Simulation summary

r2SCAN+rVV10 predicts that the (101) face of orthorhombic ScInSeBr2 in Pnma, no. 62 has an IE (semilocal DFT) of 5.94 eV and a semilocal EA of 4.24 eV.
r2SCAN+rVV10 gives the (010) face of orthorhombic ZnGeN2 in Pna21, no. 33 an IE (semilocal DFT) of 6.35 eV and a semilocal EA of 3.92 eV.
r2SCAN+rVV10 predicts that the (001) face of tetragonal TlAlSi2P4 in P-42m, no. 111 has an IE (semilocal DFT) of 3.98 eV and a semilocal EA of 3.10 eV.
r2SCAN+rVV10 gives the (11-20) face of rhombohedral MoO3 in R3c, no. 161 an IE (semilocal DFT) of 8.92 eV and a semilocal EA of 6.04 eV. Experimentally, MoO3 (Pnma) has an ionisation energy of 9.5 eV and an electron affinity of 6.4 eV.
r2SCAN+rVV10 predicts that the (01-12) face of rhombohedral LiAuF6 in R-3, no. 148 has an IE (semilocal DFT) of 9.99 eV and a semilocal EA of 7.36 eV.
r2SCAN+rVV10 predicts that the (10-10) face of rhombohedral InF3 in R-3c, no. 167 has an IE (semilocal DFT) of 10.84 eV and a semilocal EA of 5.71 eV.
r2SCAN+rVV10 predicts that the (100) face of tetragonal TlZnGaS4 in I-4, no. 82 has an IE (semilocal DFT) of 6.82 eV and a semilocal EA of 5.33 eV.
r2SCAN+rVV10 gives the (101) face of orthorhombic CuAlTeSe in I212121, no. 24 an IE (semilocal DFT) of 5.20 eV and a semilocal EA of 3.92 eV.
r2SCAN+rVV10 predicts that the (0001) face of trigonal Li2PdCl6 in P-31m, no. 162 has an IE (semilocal DFT) of 8.09 eV and a semilocal EA of 6.31 eV.
r2SCAN+rVV10 predicts that the (101) surface of γ-SnF2 in P41212 (against: Si) has an IE (semilocal DFT) of 5.98 eV and a semilocal EA of 2.37 eV.
r2SCAN+rVV10 gives the (0001) face of rhombohedral CaLu2Se4 in R-3m, no. 166 an IE (semilocal DFT) of 6.86 eV and a semilocal EA of 4.97 eV.
r2SCAN+rVV10 gives the (001) surface of TaS2I2 in C2/m an IE (semilocal DFT) of 5.30 eV and a semilocal EA of 3.78 eV.
r²SCAN predicts that the (11-20) face of LiNbO3-type ZnSnO3 has an IE (semilocal DFT) of 7.77 eV and a semilocal EA of 5.77 eV.
r2SCAN+rVV10 predicts that the (110) face of tetragonal ordered TlI0.5Cl0.5 in P4/mmm, no. 123 has an IE (semilocal DFT) of 5.71 eV and a semilocal EA of 3.67 eV.
r2SCAN+rVV10 gives the (001) surface of TlAl2AsS2 in P-4m2 an IE (semilocal DFT) of 4.02 eV and a semilocal EA of 2.53 eV.
r2SCAN+rVV10 gives the (10-10) face of rhombohedral LiSbTeO6 in R3, no. 146 an IE (semilocal DFT) of 7.96 eV and a semilocal EA of 5.99 eV.